DFT results

Task: estimate the rev-vdW-DF2 result for the band of the Si-O stretch of OH bonded to Si (one mode per cell) at the reacting site after the step O-SiMe3* + InMe3 → O-InMe2* + SiMe4 (earlier: SiMe3(NMe2) binds at O-H and loses NMe2 as HNMe2) on α-cristobalite SiO<sub>2</sub>(101) surface with 4.9 single silanol groups per nm² (cell area 1.6 nm²) (remark: the product may have lower forms).
Answer: average length of the stretching bonds 1.641 Å

Task: estimate the DFT (PBEsol) result for the band of the antisymmetric N-H stretch of NH2 bonded to Si (one mode per cell) at the reacting site after the step N-H* + Hf(NMe2)4 → N-Hf(NMe2)3* + HNMe2 on β-Si<sub>3</sub>N<sub>4</sub>(10-10) surface terminated with 4.5 NH<sub>2</sub> and 4.5 NH per nm² (cell area 1.3 nm²) (remark: the product may have lower forms).
Answer: average length of the stretching bonds 1.020 Å

Q: What does DFT (PBEsol) give for the band of the antisymmetric Si-H stretch of SiH3 bonded to Ge (one mode per cell) at the reacting site after the step Si2H6(g) → SiH3* + SiH3* (at two bonded surface atoms (bare Si and bare Ge)) on otherwise H-covered Si(110) (1.3 nm² cell) (remark: the product may have lower forms)?
A: The average length of the stretching bonds is 1.501 Å.